## AlV2C MAX phase, uniaxial strain ε = +3% along [1-100]
HSE06 results
calculated bandgap: 0.0 eV
expt.: unstrained AlV2C (MAX phase, P63/mmc): band gap = 0 eV (a metal, no gap)

## TaRbF6 in No. 225
r²SCAN results
formation energy from the elements: -3.5 eV per atom

## In5N3P2 in No. 160
TM results
calculated bandgap: 0.0 eV

## gamma-Ge3N4 in Fd-3m, at 10 GPa
HSE06 results
calculated bandgap: 3.6 eV

## PdTi5 in No. 65, uniaxial strain ε = +1% along [100]
LDA (VWN) results
mean density of states in a window of roughly ±0.2 eV centred on EF: 1.431 states/eV per atom

## Ni3Rh2 in No. 71, (100)-plane biaxial strain: -1%
r²SCAN results
remark: doubtful: two programs disagree under PBEsol
average in-plane stress (tensile positive): -4.473 GPa

## MgCaGe3 in No. 31
r²SCAN+D3(BJ) results
volume per atom: 24 Å³ per atom

## VGaO4 in No. 12, fixed AlVO4 cell
evGW0@r²SCAN results
calculated direct band gap: 4.658 eV

## BaCuAgSnS3Se in P1
PET-MAD-S 1.6 (machine-learned potential) results
formation energy from the elements: -0.9 eV per atom

## MgCa2Se3 in No. 164
HSE06+BSE results
refractive index at λ = 589 nm from the Bethe–Salpeter equation: 2.597

## Be2RbF5 in No. 5, sheared by +3% between the [010] and [100] axes
r²SCAN results
remark: without LO-TO splitting
highest phonon wavenumber at q = 0 (without LO–TO splitting): 970 cm-1

## MgK2H3F in No. 71, 4.5 GPa
PBEsol results
remark: without LO-TO splitting
highest phonon wavenumber at q = 0 (without LO–TO splitting): 1473 cm-1